Formula, Space group, System, Functional, Result, lab value
Ca7 Cl28 Ge4, #2, -, hybrid DFT (HSE06), theoretical bandgap energy 4.98 eV, -
B1 H1 O1 Xe1, #160, -, r2SCAN+rVV10, net spin moment 0.00 μB per atom, -
Li3 P1 Se4, #31, (110) slab, r2SCAN+rVV10, surface energy σ 0.30 J/m^2, -
Hf1 N1, #194, -, DFT (PBEsol), formation energy -1.88 eV atom⁻¹, Hf1 N1 (Fm-3m): formation enthalpy -1.9132 eV/atom (298.15 K)
Cl1 F5 Mn3, #8, -, r2SCANh, net spin moment 0.56 μB per atom, -
Br4 K6 O2, #167, -, hybrid DFT (HSE06), theoretical minimum direct energy gap 2.39 eV, -
Ge2 Te3, #148, -, r2SCAN+rVV10, mean atomic volume 33.6 Å3/atom, -
Cs2 P7 Tl1, #8, (100) slab, r2SCAN+rVV10, surface energy σ 0.27 J/m^2, -
Al2 Fe2 Mn2 Si5, #116, -, DFT (r2SCAN), shear modulus G 122 GPa; elastic modulus (E) 284 GPa, -
Ca1 N3 Ta1 Zn1, #9, -, DFT (r2SCAN), formation energy -1.07 eV atom⁻¹, -
Os1 Pt1 Re8, #11, -, DFT (r2SCAN), net spin moment 0.00 μB per atom, -
B2 Re1 Ti2, #127, (211) slab, DFT (r2SCAN), surface energy σ 3.47 J/m^2, -
Rb2GeH2, P-1, -, "r2SCAN, from the Fermi surface", mean plasma frequency 1.87 eV, -
Be1 Mg1 O8 Ti2 V2, #4, -, "r2SCAN+U with independent particles and r2SCAN+U's gap, at long wavelengths", IPA birefringence Δn(0) in the static limit 0.625; index of refraction n(λ → ∞) at the independent-particle level 2.64, -
BaAlON, Pbca, -, r2SCAN+rVV10, mean atomic volume 15.2 Å3/atom, -
Co3 Ge4 Na3 O14, #8, -, DFT (r2SCAN), calculated density 4.63 g/cm³; energy relative to the most stable decomposition products 4 meV/atom; atomisation energy per atom 4.75 eV atom⁻¹, -